First-principles data

* amorphous InGaZnO4 quenched at 270 K/ps, In atom (neighbours O at 2.09, 2.11, 2.18, 2.20 and 2.31 Å; nearest metal Ga at 2.86 Å; 2.78 Å from the defect) at an O vacancy (charge +1; the missing O was bonded to 2 In, 1 Ga and 1 Zn; nearest metals In at 1.9 Å, Zn at 2.3 Å, In at 2.8 Å, Ga at 3.3 Å and Ga at 3.4 Å): HSE06 on r²SCAN geometries (remark: a learned potential made the glass; it may ionize in a larger cell; this form is never the stable one in HSE06) site-projected s spin magnetisation (PAW sphere) 0.004 electrons, p-orbital spin population in the atom's PAW sphere 0.000 electrons, d contribution to the atomic spin moment inside the PAW sphere 0.000 electrons
* amorphous In-Ga-Zn oxide (In:Ga:Zn = 5:1:6), O atom (bonded to 2 In and 2 Zn; to 1 In and 2 Zn without the defect; 3.79 Å from the defect) at an O vacancy holding one H (charge +1; as H on metal; the missing O was bonded to 2 In and 2 Zn; nearest metals Zn at 2.0 Å, In at 2.3 Å, Zn at 2.4 Å, In at 2.5 Å and Zn at 2.9 Å): HSE06 on r²SCAN geometries (remark: such values missed their lab check; a learned potential made the glass) C_Q (e²qQ/h) of ¹⁷O 3.32 MHz
* SiO2/Si(001), Si atom (bonded to 3 O at 1.64 to 1.66 Å and 1 Si at 2.32 Å; 1.4 Å from the defect's centre; 4.1 Å into the amorphous SiO2 from the interface) at an O vacancy (charge 0; 5.3 Å into the amorphous SiO2 from the interface) in a stack: HSE06 ΔSCF (remark: atoms' shifts narrowly missed their lab check; one small model of the interface; the frozen core made Si's shifts 12% too large in test molecules) defect-induced shift in the Si 2p binding energy of the same atom -0.69 eV
* α-cristobalite SiO2(101) with 4.9 single silanols per nm², Si atom (in Cl3H2HfO3Si; bonded to 3 O, and to O of the surface) of the adsorbed product of the step Si-O-H* + HfCl4 → Si-O-HfCl3* + HCl (earlier: SiCl4 binds at O-H and loses Cl as HCl, then H2O replaces the grafted group's Cl with OH, releasing HCl (three times)), coverage 0.61 per nm²: HSE06 ΔSCF on r²SCAN+rVV10 geometries (remark: its lab check passed, but had no case like this; the product may have lower forms) binding energy Eb of the silicon 2p3/2 level with respect to the vacuum level of the surface without adsorbates (calibrated to one measured line) 108.31 eV, Si 2p3/2 relative binding energy (substrate line set to zero) -0.38 eV
* molybdenum in Im-3m, S interstitial at the 1/2⟨111⟩ screw dislocation, Burgers vector 1/2⟨111⟩, line along ⟨111⟩, one defect per 8.1 Å of line: RPBE on PBEsol geometries (remark: the same calculation in r2SCAN missed its lab check in other metals) binding energy to the dislocation (positive = attractive) 3.42 eV
* indium gallium oxide (amorphous, 1 In per 1 Ga), In atom (bonded to 5 O; to 6 O without the defect; 3.05 Å from the defect) at an O vacancy holding one H (charge -1; as H on metal; the missing O was bonded to 3 In and 1 Ga; nearest metals Ga at 1.7 Å, In at 1.8 Å, In at 2.5 Å, Ga at 3.6 Å and Ga at 3.7 Å): HSE06 on r²SCAN geometries (remark: such values missed their lab check, which had only other elements; a learned potential made the glass; metals trap two of the electrons, and in HSE06 such forms are almost never as stable as charge +1) ¹¹⁵In C_Q -186 MHz
* B-doped 4H-SiC (P6₃mc, 1.0×10²¹ cm⁻³, 2.08% of Si sites substituted), periodic array of neutral dopants, site beside 4 C (hexagonal), at the undoped r2SCAN lattice, site symmetry 3m, no spin-orbit coupling: r2SCAN (remark: the same calculation in HSE06 missed its lab check; another form is close in energy, and other methods may prefer it) optical effective mass along c of the undoped host in the rigid-band approximation at the same hole concentration 1.02 m_0, optical effective mass perpendicular to the c axis of the undoped host in the rigid-band approximation at the same hole concentration 1.11 m_0
* monoclinic hafnium dioxide in P2_1/c, carbon atom occupying an oxygen lattice site, threefold O site, charge +4, C relaxed off the site, like an interstitial beside a vacancy, no free-carrier scattering, 1e20 defects/cm³: PBEsol (partly with r²SCAN force constants) + T-matrix and Boltzmann transport (remark: the same calculation in r2SCAN missed its lab check on dopants that give free carriers; the defect's scattering is probably a little low; the host's anharmonic force constants fit less well than usual) defect contribution to the mean phonon scattering rate at 1.5 THz 20 ns⁻¹, defect contribution to the mean phonon scattering rate at 2 THz 74 ns⁻¹, defect contribution to the mean phonon scattering rate at 3 THz 110 ns⁻¹, defect contribution to the mean phonon scattering rate at 4 THz 130 ns⁻¹, defect contribution to the mean phonon scattering rate at 6 THz 160 ns⁻¹, defect contribution to the mean phonon scattering rate at 8 THz 170 ns⁻¹
* free pair of neutral phosphorus and argon atoms, lowest electronic state found, relative to the separate atoms: scalar-relativistic r²SCAN (remark: not checked against measurements) interaction energy at a separation of 2.8 Å 0.333 eV, interaction energy at a separation of 3 Å 0.168 eV, interaction energy at a separation of 3.25 Å 0.064 eV, interaction energy at a separation of 3.5 Å 0.019 eV
* Al(CH2CHCH2)(N(CH3)2) on the Al/Ni-terminated NiAl(110) surface: rev-vdW-DF2 (remark: this method missed its lab check) E_f (vs. Al(s), CH4(g), NH3(g), H2(g)) 2.97 eV
* free pair of neutral neon and strontium atoms, lowest electronic state found, relative to the separate atoms: scalar-relativistic r²SCAN (remark: not checked against measurements) interaction energy at a separation of 3 Å 0.119 eV, interaction energy at a separation of 3.25 Å 0.079 eV, interaction energy at a separation of 3.5 Å 0.051 eV
* copper in Fm-3m, solute element Mn at the (111)-oriented free surface, unreconstructed, with the A step (close-packed, with a square microfacet), on the vicinal (557) surface with terraces 12.4 Å wide, one Mn per 7.6 Å of step: PBEsol (remark: not checked against measurements; the binding is too near zero to tell its sign) step-edge binding energy Eb (most favourable terrace site to most favourable step site, positive for attraction to the step) 0.03 eV, shift in step-edge energy per unit length for terrace-to-step transfer of manganese -4 meV/Å, log10 enrichment factor of the preferred step site over the preferred terrace site from dilute-limit Boltzmann statistics at 25 °C 0.6, log10 enrichment factor of the preferred step site over the preferred terrace site from dilute-limit Boltzmann statistics at 200 °C 0.4, log10 enrichment factor of the preferred step site over the preferred terrace site from dilute-limit Boltzmann statistics at 400 °C 0.3
* rutile TiO2 in P42/mnm, Cr on Ti's site: r2SCAN nearest-neighbour Cr–O distance, charge state +2 1.69 Å, displacement of Cr from the lattice site in charge state +2 0.24 Å, nearest-neighbour Cr–O distance, charge state +1 1.67 Å, displacement of Cr from the lattice site in charge state +1 0.21 Å, nearest-neighbour Cr–O distance, charge state -1 1.97 Å, displacement of Cr from the lattice site in charge state -1 0.00 Å
* FeBr2(CO)3 + CO dissociation channel of the isolated FeBr2(CO)4 molecule: PBE0-D3(BJ)//ωB97X-D3(BJ) (remark: not checked against measurements; a ground state's spin is unsure) dissociation energy at 0 K 0.97 eV
* substitutional N on the O site in amorphous Ga-Zn-O (Ga:Zn = 5:1), at an O site originally bonded to Ga at 1.84 Å, Ga at 1.86 Å, Zn at 2.03 Å: HSE06 (relaxed in HSE06) (remark: a learned potential made the glass; not checked against measurements, and a related check on crystals missed; one site in one model) energy of the oxygen vacancy filling reaction with half a molecule of N2 (defect charge 0 unfilled and -1 filled, Fermi level at the conduction band minimum, negative if favoured) -0.72 eV, energy of the oxygen vacancy filling reaction with half a molecule of N2 (defect charge +2 unfilled and -1 filled, Fermi level at the conduction band minimum, negative if favoured) -2.49 eV
* clean ruthenium (0001) surface, reaction [C4H9S]* + AlMe2(OiPr) → Me* + [C4H9S]AlMe(OiPr)* (AlMe2(OiPr) = isopropoxodimethylaluminium) at a full inhibitor layer of butanethiol (bound by BuSH → C4H9S* + ½ H2; 5.7 per nm²), less one molecule per cell,, 1.57 nm² cell, gas at 10 Pa: transition-state theory on r²SCAN+rVV10 (remark: not checked against measurements; from a constrained structure, not a true saddle; the top may be a constrained point on the way into the layer; with estimated vibrations) log10 of the frequency factor for reaction of the adsorbed molecule in s⁻¹ at 250 °C 11.4, log10 of the forward rate constant from the adsorbed state (s⁻¹) at 250 °C 11.1
* loss of one H atom from adsorbed N(CH3)3 to the W(110) surface, leaving CH3N(CH2)CH3* and H*: r²SCAN+rVV10//rev-vdW-DF2 (remark: the same calculation in rev-vdW-DF2 missed its lab check) forward activation barrier from the adsorbed reactant 0.55 eV, apparent activation barrier, referenced to the gas-phase reactant -0.87 eV
* β-Si3N4(0001) terminated with 6.0 NH2 and 6.0 NH groups per nm², reaction N-Hf(NEtMe)3* + NH3 + NH3 → N-Hf(NH2)(NEtMe)2* + HNEtMe + NH3 (co-reactant's ligand exchange; following N-H* + Hf(NEtMe)4 → N-Hf(NEtMe)3* + HNEtMe; the grafted Hf is bonded to one NH and one NH2 of the surface), 1.50 nm² cell: transition-state theory on rev-vdW-DF2//r²SCAN+rVV10 (remark: r2SCAN+rVV10 missed its lab check on barriers; the products lie above the transition state) lg(k/s⁻¹), adsorbed state → TS, at 100 °C 1.9, lg(k/s⁻¹), adsorbed state → TS, at 200 °C 4.0, lg(k/s⁻¹), adsorbed state → TS, at 300 °C 5.3, lg(k/s⁻¹), adsorbed state → TS, at 400 °C 6.3
* the bcc Mo(110) / 11 atomic planes of N-terminated rock-salt TiN(111) / bcc Mo(110) junction, listed from the bottom up, matched at 10:9:10 surface cells, strained by up to 0.9%, close-packed rows parallel: r2SCAN (remark: an idealized interface) interlayer spacing between the lower Mo and the TiN 1.24 Å, minimum Mo-N distance at the interface between the lower Mo and the TiN 2.07 Å, minimum Mo-Ti distance at the interface between the lower Mo and the TiN 2.91 Å
* monolayer MoS2 with 11.5 Cl per nm² adsorbed, removal of one surface atom as SCl2(g), 1.40 nm² cell: r²SCAN+rVV10 (remark: not checked against measurements; a rebuilt layer, which a real surface needn't reach; an upper bound) removal energy at the easiest site found, with any ligands taken from the surface 1.59 eV
* Si impurity at the Σ5 (210)[001] symmetric tilt grain boundary in face-centered cubic Rh, substituting on the most open Rh site, one solute atom per 0.81 nm²: r2SCAN (remark: this method missed its lab check) E_seg relative to a substitutional site in bulk Rh (negative if bound) 0.46 eV
* Si0.5Ge0.5(100)-2×1 with one H saturating the dangling bond of each dimer atom, etch step F2(g) → F (on a further Si) + F (on the site's own Si), with the surface's Ge-Si (the named bond) parted (the first reaction of F2 near the Si-Ge back bond of (*Ge)2(*GeH)SiH), at a site with one Ge that starts bonded to Si at 2.39, Si at 2.40, Si at 2.44 and Ge at 2.45 Å, 1.22 nm² cell: r²SCAN+rVV10 (remark: one random arrangement of the alloy) change Δp in the outward component of the cell's electric dipole moment from the starting surface to the final state with products adsorbed -0.17 e Å
* zirconium(IV) iodide in C2/c: r²SCAN+rVV10//rev-vdW-DF2 (remark: not checked against measurements; has imaginary modes) enthalpy of formation at 298 K from solid Zr and I2 gas at 1 bar (harmonic approximation) -1.370 eV atom⁻¹
* gaseous Si(NEt2)(OMe)3: PBE0-D3(BJ) μ 0.92 D, HOMO level -6.37 eV, calculated E_gap (HOMO-LUMO) 6.18 eV, zero-point vibrational correction 706.5 kJ mol⁻¹, standard molar entropy at 298 K 560 J/(mol K), strongest infrared absorption peak, harmonic wavenumber 1148 cm^-1